formula; symmetry; case; functional; remark; result; experiment
NbVMo; P3m1; -; r2SCAN+SOC; -; "density of states within about 0.2 eV of the Fermi level 1.060 states/eV per atom; mean Fermi velocity 4.104 10⁵ m/s"; -
MgZrCo4; F-43m; -; PBEsol; -; "density of states within about 0.2 eV of the Fermi level 1.253 states/eV per atom; spin polarisation near the Fermi level -48.92 %; largest spin moment on one atom 0.882 μB"; -
CaYNi2As2; P-3m1; -; LDA; -; density of states within about 0.2 eV of the Fermi level 0.442 states/eV per atom; -
ScPdZn; Cmcm; -; WC; -; density of states within about 0.2 eV of the Fermi level 0.586 states/eV per atom; -
Y2VCu3; R-3m; -; LDA; -; "density of states within about 0.2 eV of the Fermi level 1.044 states/eV per atom; spin polarisation near the Fermi level -0.56 %; largest spin moment on one atom 2.416 μB"; -
hcp Al; P63/mmc; +1.6% uniaxial strain along [0001], other dimensions held; LDA (VWN); -; "density of states within about 0.2 eV of the Fermi level 0.410 states/eV per atom; mean Fermi velocity 15.27 10⁵ m/s"; -
Sn2SSeTe2; P3m1; -1% biaxial strain in the (0001) plane; r2SCAN-L; -; density of states within about 0.2 eV of the Fermi level 0.213 states/eV per atom; -
Heusler VRu2Si; -; at 7.5 GPa; PBEsol; not the ground state; "density of states within about 0.2 eV of the Fermi level 0.824 states/eV per atom; mean Fermi velocity 2.106 10⁵ m/s; spin polarisation near the Fermi level 64.51 %; largest spin moment on one atom 0.710 μB"; -
L12 TiPd3; Pm-3m; under biaxial strain of +1.5% in the (111) plane; r2SCAN; doubtful: the average over energy may be far from the value at the Fermi level itself, and can even change the other way; density of states within about 0.2 eV of the Fermi level 0.544 states/eV per atom; -
HfPb; Cmcm; -; LDA; -; "density of states within about 0.2 eV of the Fermi level 0.596 states/eV per atom; mean Fermi velocity 3.310 10⁵ m/s"; -
CoPt3; C2/m; under biaxial strain of +1.2% in the (001) plane; HSE06; -; "density of states within about 0.2 eV of the Fermi level 0.472 states/eV per atom; spin polarisation near the Fermi level -39.86 %; largest spin moment on one atom 2.482 μB; energy relative to the unstrained cell 4.164 meV/atom; mean in-plane stress, positive in tension 3.763 GPa"; unstrained CoPt3 (Cu3Au type, Pm-3m): ordered moment = 1.64 μB (for Co, atomically ordered)
Y3ZrO; Pm-3m; -; rSCAN; -; density of states within about 0.2 eV of the Fermi level 1.199 states/eV per atom; -
SrGaSi; Pmmm; -; r2SCAN; -; "density of states within about 0.2 eV of the Fermi level 0.334 states/eV per atom; Drude plasma energy (mean over directions) 3.868 eV; resistivity times mean free path, ρλ (mean over directions) 21.67 10⁻¹⁶ Ω m²"; -
δ-Pd2Al3; P-3m1; at 3 GPa; r2SCAN+SOC; -; density of states within about 0.2 eV of the Fermi level 0.212 states/eV per atom; -
PdNi2Ga; P4/mmm; under biaxial strain of -0.8% in the (110) plane; HSE06; doubtful: it relaxed to a cell whose proportions differ from the given one's by over 8%; "density of states within about 0.2 eV of the Fermi level 0.240 states/eV per atom; spin polarisation near the Fermi level 5.54 %; largest spin moment on one atom 0.780 μB; energy relative to the unstrained cell 1.589 meV/atom; mean in-plane stress, positive in tension -2.473 GPa"; -
AlAu3; Pm-3m; -; r2SCAN; -; "density of states within about 0.2 eV of the Fermi level 0.300 states/eV per atom; mean Fermi velocity 11.83 10⁵ m/s"; -
ScAgSn; P63mc; -; BLYP; -; density of states within about 0.2 eV of the Fermi level 0.234 states/eV per atom; -
Ti6CSb; R-3; -; TM; -; density of states within about 0.2 eV of the Fermi level 0.745 states/eV per atom; -
V2Al; Cmcm; under biaxial strain of +1% in the (010) plane; vdW-DF-cx; -; density of states within about 0.2 eV of the Fermi level 0.915 states/eV per atom; -
TaNbGe; Fmmm; -; r2SCAN+SOC; -; density of states within about 0.2 eV of the Fermi level 0.561 states/eV per atom; -
CaIr2SiPb; I4mm; -; HSE12s; -; "density of states within about 0.2 eV of the Fermi level 0.216 states/eV per atom; shear modulus (Hill average) 63.58 GPa; Young's modulus (Hill average) 158.6 GPa; elastic constant C11 221.6 GPa; elastic constant C12 76.11 GPa; elastic constant C13 63.26 GPa"; -
Fe2BC; Amm2; -; PBEsol; -; "density of states within about 0.2 eV of the Fermi level 0.830 states/eV per atom; mean Fermi velocity 2.324 10⁵ m/s; spin polarisation near the Fermi level -42.69 %; shear modulus (Hill average) 119.4 GPa; Young's modulus (Hill average) 318.0 GPa; largest spin moment on one atom 1.176 μB"; -
Ti2Ru4RhAl3; P4mm; -; r2SCAN+rVV10; -; density of states within about 0.2 eV of the Fermi level 0.442 states/eV per atom; -
Ti4Cr; I4/m; under biaxial strain of +1.5% in the (001) plane; HSE06; -; "density of states within about 0.2 eV of the Fermi level 0.671 states/eV per atom; energy relative to the unstrained cell 5.441 meV/atom; mean in-plane stress, positive in tension 3.727 GPa"; -
La2NiGe3; Pmm2; -; r2SCAN; -; "density of states within about 0.2 eV of the Fermi level 0.465 states/eV per atom; Drude plasma energy (mean over directions) 2.241 eV; resistivity times mean free path, ρλ (mean over directions) 40.23 10⁻¹⁶ Ω m²"; -
Hf2WAg; P4/mmm; -; HSE06; -; "density of states within about 0.2 eV of the Fermi level 0.611 states/eV per atom; mean Fermi velocity 4.905 10⁵ m/s"; -
WRu3Cu2; P4/mmm; -; PBEsol; -; "density of states within about 0.2 eV of the Fermi level 1.334 states/eV per atom; shear modulus (Hill average) 86.44 GPa; Young's modulus (Hill average) 232.9 GPa; elastic constant C11 375.6 GPa; elastic constant C12 192.8 GPa; elastic constant C13 233.8 GPa"; -
NbMoN; P31m; -; r2SCAN; -; density of states within about 0.2 eV of the Fermi level 0.578 states/eV per atom; -
MgPt2Zn3; P6/mmm; -; HISS; -; density of states within about 0.2 eV of the Fermi level 0.279 states/eV per atom; -
HfW2MoSi4; Pm; -; TM; -; density of states within about 0.2 eV of the Fermi level 0.446 states/eV per atom; -
ScLa2Y; P4/mmm; -; optB88-vdW; -; "density of states within about 0.2 eV of the Fermi level 1.465 states/eV per atom; mean Fermi velocity 2.791 10⁵ m/s"; -
V5Zn; Cmmm; -; HSE06; -; "density of states within about 0.2 eV of the Fermi level 0.593 states/eV per atom; shear modulus (Hill average) 58.21 GPa; Young's modulus (Hill average) 157.7 GPa; Poisson's ratio (Hill average) 0.354; longitudinal speed of sound in a polycrystal 6.208 km/s; transverse speed of sound in a polycrystal 2.951 km/s"; -